Computed values

With HSE06, we obtain for Zn on Si's site in 4H-SiC [P63mc] (4H polytype, charge -1, spin 1/2, on the hexagonal site of Si, about Cs symmetry, nucleus: Si with 4 C at 1.86 to 1.90 Å, 1.86 Å from the atom with the most spin, mean of 2 alike) (remark: the isotropic part lacks core polarization) an A_iso(²⁹Si) of 26.5 MHz and an axial component b of the ²⁹Si hyperfine tensor (A∥ = a + 2b) of -0.71 MHz.
Calculations on interstitial Ru in Si (silicon) (charge 0, spin 1, about Td symmetry, nucleus: Si with 4 Si at 2.35 to 2.36 Å, 4.52 Å from the atom with the most spin, mean of 12 alike) with r2SCAN on HSE06 geometries (remark: the isotropic part lacks core polarization) yield an A_iso(²⁹Si) of -10.6 MHz and an axial component b of the ²⁹Si hyperfine tensor (A∥ = a + 2b) of -0.93 MHz.
With r2SCAN on HSE06 geometries, we obtain for substitutional C on the O site paired with interstitial H in α-quartz silica [P3221] (charge 0, spin 1/2, about C1 symmetry, nucleus: Si with 3 O at 1.61 to 1.62 Å and 1 C at 1.80 Å, 1.8 Å from the atom with the most spin, mean of 2 alike) (remark: the isotropic part lacks core polarization) an A_iso(²⁹Si) of 52.0 MHz and an axial component b of the ²⁹Si hyperfine tensor (A∥ = a + 2b) of -1.86 MHz.
With r2SCAN on HSE06 geometries, we obtain for substitutional Ti on the Si site in Si2N2O (disilicon dinitride oxide) [Cmc21] (charge -2, spin 1, about C1 symmetry, nucleus: Si with 3 N at 1.64 to 1.76 Å and 1 O at 1.65 Å, 2.98 Å from the atom with the most spin, mean of 2 alike) (remark: this charge is never the stable one; the ground state is unsure; the isotropic part lacks core polarization) an A_iso(²⁹Si) of -12.9 MHz and an axial component b of the ²⁹Si hyperfine tensor (A∥ = a + 2b) of 0.60 MHz.
With DD-PBE0 on HSE06 geometries, we obtain for a germanium–silicon divacancy in zincblende Si0.5Ge0.5 [F-43m] (an ordered alloy, charge +1, spin 1/2, about Cs symmetry, nucleus: Si with 3 Ge at 2.39 to 2.40 Å, with the most spin) (remark: the isotropic part lacks core polarization) an A_iso(²⁹Si) of -224 MHz and an axial component b of the ²⁹Si hyperfine tensor (A∥ = a + 2b) of -38.9 MHz.
Calculations on Mn on Si's site in β-Si3N4 [P63/m] (charge -2, spin 5/2, about Cs symmetry, nucleus: Si with 4 N at 1.64 to 1.75 Å, 2.94 Å from the atom with the most spin, mean of 3 alike) with PBEsol on HSE06 geometries (remark: the isotropic part lacks core polarization) yield an A_iso(²⁹Si) of -4.65 MHz and an axial component b of the ²⁹Si hyperfine tensor (A∥ = a + 2b) of -0.48 MHz.
With DD-PBE0 on HSE06 geometries, we obtain for a vacancy on the Si sublattice in hafnon (hafnium silicate) (charge +1, spin 3/2, about Cs symmetry, nucleus: Si with 4 O at 1.63 Å, 3.69 Å from the atom with the most spin) (remark: this charge is never the stable one; a lower, rearranged state exists; the state is in doubt; the ground state is unsure; the isotropic part lacks core polarization) an A_iso(²⁹Si) of -7.78 MHz and an axial component b of the ²⁹Si hyperfine tensor (A∥ = a + 2b) of -0.96 MHz.
Calculations on substitutional Si on the Zn site paired with a vacancy on the Zn sublattice in ZnO (zinc oxide) (charge +2, spin 1, about Cs symmetry, nucleus: Si with 4 O at 1.62 to 1.68 Å, part of the defect, 4.85 Å from the atom with the most spin) with r2SCAN on HSE06 geometries (remark: the isotropic part lacks core polarization) yield an A_iso(²⁹Si) of 0.17 MHz and an axial component b of the ²⁹Si hyperfine tensor (A∥ = a + 2b) of -0.08 MHz.